[r²SCAN with HSE06's shift] glassy Zn28.1W8.1In4.5O59.3 (remark: a learned potential made the glass): refractive index at 633 nm = 2.033
[r²SCAN+rVV10] glassy AgTe (atomic ratio Ag:Te = 18:82) (remark: a learned potential made the glass): density = 6.463 g/cm³, Young's modulus = 28.0 GPa, mean coordination = 3.36, mean bond length = 2.883 Å, formation energy = 0.0770 eV/atom
[r2SCAN] melt-quenched amorphous NiLaW (atomic ratio Ni:La:W = 64:26:10) (remark: a learned potential made the glass): density = 8.865 g/cm³, mean coordination = 11.1, mean bond length = 2.835 Å, formation energy = -0.0763 eV/atom
[r2SCAN] glassy GeSiTeSe (atomic ratio Ge:Si:Te:Se = 15:21:56:8) (remark: a learned potential made the glass): static dielectric constant = 12.6
[r²SCAN+rVV10] amorphous Ge40Te36Se24 (remark: a learned potential made the glass): density = 5.103 g/cm³, Young's modulus = 24.7 GPa, mean coordination = 2.81, mean bond length = 2.573 Å, formation energy = -0.0369 eV/atom
[r²SCAN+D3] amorphous As24Ge11.5Si11Se53.5 (remark: a learned potential made the glass): formation energy = -0.168 eV/atom
[a learned potential] amorphous Ta45Al22La20Si13 oxide: density = 5.876 g/cm³, number density = 70.63 atoms/nm³, mean coordination of the cations = 5.572
[r²SCAN with HSE06's shift] amorphous Si76Zr24 oxide (remark: a learned potential made the glass): theoretical Tauc gap = 5.95 eV, refractive index at 633 nm = 1.616
[r2SCAN] amorphous Hf64Lu36 oxide (remark: a learned potential made the glass): static dielectric constant = 18.2
[r²SCAN+rVV10] glassy Ta27.1Bi2O70.8 (remark: a learned potential made the glass): density = 7.456 g/cm³, Young's modulus = 86.2 GPa, mean coordination of the cations = 5.63, mean bond length = 1.975 Å, formation energy = -2.94 eV/atom
[r²SCAN+rVV10] amorphous As23Se57Te20 (remark: a learned potential made the glass): density = 4.699 g/cm³, Young's modulus = 15.6 GPa, mean coordination = 2.29, mean bond length = 2.490 Å, formation energy = 0.0252 eV/atom
[r²SCAN with HSE06's shift] glassy SiCN:H (20 at.% Si, 11 at.% C, 27 at.% N and 42 at.% H, 1.879 g/cc) (remark: a learned potential made the glass; this method failed a lab check: refractive index): refractive index at 633 nm = 1.772
[r²SCAN with HSE06's shift] amorphous As44Ge6Te37S13 (remark: a learned potential made the glass; this method failed a lab check: Tauc gap, between like materials): theoretical Tauc gap = 0.846 eV
[r²SCAN+rVV10] glassy Ti28.8Nb3.9O67.3 (remark: a learned potential made the glass): density = 4.005 g/cm³, Young's modulus = 107 GPa, mean coordination of the cations = 5.56, mean bond length = 1.935 Å, formation energy = -3.22 eV/atom
[r²SCAN+rVV10] amorphous Si50Al25Y25 oxynitride with 15% N (remark: a learned potential made the glass): density = 3.390 g/cm³, Young's modulus = 110 GPa, mean coordination of the cations = 4.71, mean bond length = 1.928 Å, formation energy = -2.95 eV/atom
[r²SCAN with HSE06's shift] glassy Si35O55.3N9.8 (remark: a learned potential made the glass): theoretical Tauc gap = 6.74 eV, refractive index at 633 nm = 1.566
[r2SCAN] glassy Si23.5Mg20.1O35N21.4 (remark: a learned potential made the glass): static dielectric constant = 8.92
[r²SCAN with HSE06's shift] glassy GeSiSe (atomic ratio Ge:Si:Se = 50:11:39) (remark: a learned potential made the glass): refractive index at 1550 nm = 3.651
[r²SCAN with HSE06's shift] amorphous Si39Ge21Se40 (remark: a learned potential made the glass; this method failed a lab check: Tauc gap, between like materials): theoretical Tauc gap = 1.32 eV
[HSE06] glassy GaGeAsS (atomic ratio Ga:Ge:As:S = 10:11.5:24:54.5) (remark: a learned potential made the glass): theoretical gap without tail states = 2.43 eV
[r²SCAN+rVV10] glassy SiC:H (35 at.% Si, 57 at.% C and 8 at.% H, 2.580 g/cc) (remark: a learned potential made the glass): Young's modulus = 241 GPa, mean bond length = 1.839 Å, formation energy = 0.327 eV/atom, pressure = -4.9 GPa
[r2SCAN] melt-quenched amorphous CoTaFeZr (atomic ratio Co:Ta:Fe:Zr = 72:11:10:7) (remark: a learned potential made the glass): density = 9.871 g/cm³, mean coordination = 12.5, mean bond length = 2.615 Å, formation energy = 0.0220 eV/atom
[r²SCAN+rVV10] amorphous La50Nb19Hf17Bi14 oxide (remark: a learned potential made the glass): density = 6.825 g/cm³, Young's modulus = 84.3 GPa, mean coordination of the cations = 6.37, mean bond length = 2.314 Å, formation energy = -3.30 eV/atom
[r²SCAN with HSE06's shift] glassy Zr16.4Ti13.1Nb3.3O67.2 (remark: a learned potential made the glass): theoretical Tauc gap = 4.24 eV, refractive index at 633 nm = 2.265
[r²SCAN+rVV10] amorphous Ti73Te27 oxide (remark: a learned potential made the glass): density = 4.377 g/cm³, Young's modulus = 84.5 GPa, mean coordination of the cations = 5.11, mean bond length = 1.934 Å, formation energy = -2.69 eV/atom
[r2SCAN] glassy GaAsSe (atomic ratio Ga:As:Se = 30:15:55) (remark: a learned potential made the glass): static dielectric constant = 11.4
[r²SCAN+rVV10] glassy GeAsSbS (atomic ratio Ge:As:Sb:S = 44:20:6:30) (remark: a learned potential made the glass): density = 4.394 g/cm³, Young's modulus = 44.7 GPa, mean coordination = 3.17, mean bond length = 2.437 Å, formation energy = -0.0453 eV/atom
[r²SCAN with HSE06's shift] glassy Si29.6Ca12.7O29.4N28.3 (remark: a learned potential made the glass): theoretical Tauc gap = 5.04 eV, refractive index at 633 nm = 1.815
[r²SCAN+rVV10] glassy GeTeSe (atomic ratio Ge:Te:Se = 28:48:24) (remark: a learned potential made the glass): density = 5.023 g/cm³, Young's modulus = 19.1 GPa, mean coordination = 2.60, mean bond length = 2.570 Å, formation energy = -0.0326 eV/atom
[r²SCAN with HSE06's shift] glassy Si24.9B10.2O65 (remark: a learned potential made the glass): theoretical Tauc gap = 8.21 eV, refractive index at 633 nm = 1.457
[r²SCAN+rVV10] glassy GeTeSe (atomic ratio Ge:Te:Se = 40:33:27) (remark: a learned potential made the glass): density = 5.015 g/cm³, Young's modulus = 21.7 GPa, mean coordination = 2.79, mean bond length = 2.552 Å, formation energy = -0.0455 eV/atom
[r²SCAN+rVV10] glassy La27.7Si6.5Hf3.8O62 (remark: a learned potential made the glass): density = 6.003 g/cm³, Young's modulus = 85.4 GPa, mean coordination of the cations = 6.19, mean bond length = 2.348 Å, formation energy = -3.63 eV/atom